| Crystal | Space group | Case | Theory | Ionization potential [eV] |
|---|---|---|---|---|
| tetragonal magnesium boron nitride (Mg$_3$BN$_3$) | #123 | (110)-oriented surface, d$_{slab}$ = 8.7 Å | TPSS | 3.8 |